Simulation summary

At the r²SCAN molecular dynamics level, the recoil ejection of Hf from the surface of HfO<sub>2</sub>(-111) (monoclinic, clean surface) (single trajectory, Hf bonded to 6 O atoms of the slab and 0.91 Å lower than the highest atom, given 17.38 eV of kinetic energy along the outward normal, 1.31 nm² supercell, T = 0 K) shows a normal kinetic energy of the Hf atom at 13.65 fs of 15.07 eV, a normal kinetic energy of the Hf atom at 25.26 fs of 12.22 eV, a normal kinetic energy of the Hf atom at 41.1 fs of 8.88 eV, a normal kinetic energy of the Hf atom at 58.99 fs of 6.13 eV, a normal kinetic energy of the Hf atom at 78.66 fs of 3.68 eV and a normal kinetic energy of the Hf atom at 108.3 fs of 2.30 eV.